Computed values

formula	space group	system	functional	remark	result
magnesium oxide	Fm-3m	O-site vacancy next to Na at the Mg position (V_{O}–Na_{Mg}), lowest-energy configuration for each charge state	DD-r2SCAN	not checked against measurements	P_min (q = -1, EF at VBM), lowest principal value of the elastic dipole tensor Pij (P > 0 for expansion) 6.6 eV; median eigenvalue of Pij for q = -1 and EF = Ev (positive = lattice expansion) 9.0 eV; maximum eigenvalue of the elastic dipole tensor Pij for q = -1 and EF = E_VBM (positive = expansive) 9.0 eV
HfSiO4	I41/amd	Ti on Si's site	r2SCAN with HSE06 band edges	less sure for a partly filled d or f shell; the carriers may be the host's own; a charge may not be stable; the host's gap may be too narrow; this method missed its lab check	(-1/-2) level relative to the valence band maximum 6.84 eV; (-1/-2) level's depth below the conduction band minimum 0.41 eV
low-density non-crystalline InGaZnO4 (mass density 5.24 g/cm³)	-	In atom (bonded to 5 O; 3.87 Å from the defect) at interstitial H (charge +1; as a hydroxyl; nearest metals In at 2.6 Å, Zn at 2.7 Å, Zn at 2.7 Å, Zn at 2.7 Å and Ga at 3.3 Å)	LAK on r2SCAN geometries	such values missed their lab check, which had only other elements; a learned potential made the glass	¹¹⁵In quadrupolar coupling constant C_Q -232 MHz
amorphous multicomponent oxide with In, Ga and Zn cations in a mole ratio of 3:1:1	-	O atom (bonded to 2 In, 1 Ga and 1 Zn; 3.76 Å from the defect) at interstitial H (charge +1; as a hydroxyl; nearest metals In at 2.6 Å, Zn at 2.7 Å, In at 2.7 Å, Ga at 2.7 Å and In at 2.8 Å)	HSE06 on r2SCAN geometries	such values missed their lab check; a learned potential made the glass	electric quadrupole coupling constant C_Q of the O-17 nucleus 3.37 MHz
Cu	Fm-3m	free-standing 0.89 nm thick (100) film, 5 atomic layers, 300 K, current along [011]	RPBE on rescaled r2SCAN geometries	not checked against measurements	ballistic conductance per unit width G/W 12.6 G₀/nm; area-normalized ballistic conductance 1.07 ×10¹⁵ S/m²; Sharvin conductance per unit area relative to the bulk value 0.954; conductivity relative to bulk at the same constant relaxation time 0.884
GaAs:Si (F-43m, N_Si = 3.4×10²⁰ cm⁻³, 1.56% of Ga sites)	-	neutral dopants in a periodic supercell, undoped r2SCAN lattice parameters, without SOC	r2SCAN meta-GGA	not checked against measurements	rms electron–impurity matrix element times supercell volume at momentum transfer 0.96 Å⁻¹, 0.43 eV from the band edge 100 eV Å³
amorphous multicomponent oxide with In, Ga and Zn cations in a mole ratio of 2:2:1	-	Zn atom (bonded to 4 O at 1.92 to 2.07 Å), melt-quench model no. 1, without defects	HSE06 on r2SCAN geometries	such values missed their lab check; a learned potential made the glass	⁶⁷Zn NQCC (C_Q) 18.9 MHz
wurtzite zinc oxide	P6_3mc	Zn-site vacancy next to Cu at the Zn position (V_{Zn}–Cu_{Zn}), lowest-energy configuration for each charge state	HSE06 hybrid DFT	not checked against measurements	E_f(strained) − E_f(unstrained) for q = -1 at EF = E_VBM, hydrostatic ΔV/V0 = -1.5% -3 meV; E_f(strained) − E_f(unstrained) for q = -1 at EF = E_VBM, hydrostatic ΔV/V0 = +1.5% -15 meV; strain-induced shift in formation energy under -2% in-plane biaxial strain on (001), q = -1, EF = E_VBM -60 meV; strain-induced shift in formation energy under +2% in-plane biaxial strain on (001), q = -1, EF = E_VBM -59 meV; formation energy at -1% strain under [100] uniaxial stress relative to the unstrained crystal, charge state -1, energetically most favourable orientation, Fermi level at the valence band maximum -33 meV; formation energy at +1% strain under [100] uniaxial stress relative to the unstrained crystal, charge state -1, energetically most favourable orientation, Fermi level at the valence band maximum -29 meV